When the reaction Zr* + 4 F* + TMEDA(g) → Zr vacancy + ZrF4(TMEDA)(g) (TMEDA = tetramethylethylenediamine) at a top Zr atom (originally bonded to already come out onto the surface, 6.4 Å from its site, and has 6 F) on fluorinated m-ZrO2(-111), F areal density 18.0 × 10¹⁴ cm⁻² (in a rebuilt form of the surface, 1.33 nm² cell) is calculated with ωB97M-V//r2SCAN+rVV10 (remark: not checked against measurements; the surface has many rebuilt forms, and lower ones may exist; the surface is metastable, as it has a lower form), the overall reaction energy per atom removed is 0.46 eV.